With DD-PBE0 on HSE06 geometries, we obtain for B on Ga's site next to In on Ga's site in wurtzite GaN (space group P63mc) (charge +1, spin 1/2, about C1 symmetry, nucleus: Ga with 4 N at 1.93 to 1.95 Å, 1.93 Å from the atom with the most spin, the higher in isotropic coupling's size of 2 such) a ⁶⁹Ga quadrupole coupling constant of 13.0 MHz and a N↑ − N↓ in the atom's Voronoi cell of -0.004 electrons.